Simulation summary

Ag2CrCO2F6 in P-1, start: HSE06
functional: DFT (HSE06)
band gap of the HSE06 run from which G0W0 starts: 1.84 eV